DFT results

Crystal & Space group & Case & Functional & Result \\
\hline
Y2Pd2O5 & P42/m & on the lattice of Y2Co2O5 & PBEsol & elastic constant C33 426.5 GPa; elastic constant C44 61.62 GPa; Poisson's ratio (Hill average) 0.354; longitudinal speed of sound in a polycrystal 6.615 km/s; transverse speed of sound in a polycrystal 3.145 km/s; elastic Debye temperature 470.7 K \\
Co2 Fe9 Pt1 & P4/mmm & - & PBEsol & density of states within about 0.4 eV of the Fermi level 0.769 states/eV per atom; spin polarisation near the Fermi level -23.11 %; largest spin moment on one atom 2.660 μB; magnetocrystalline anisotropy (positive for an easy axis) 0.111 meV/atom; magnetocrystalline anisotropy per volume (positive for an easy axis) 1.547 MJ/m³; orbital moment of the most magnetic element 0.056 μB \\
Cd2 Se3 Sn2 Te1 & Amm2 & in the Pb$_{2}$Sn$_{2}$Se$_{3}$Te lattice & rVV10 & density of states within about 0.2 eV of the Fermi level 0.194 states/eV per atom \\
ordered Hf$_{1.5}$Ti$_{1.5}$Ir & R32 & - & PBEsol & volume 17.0 Å³/atom \\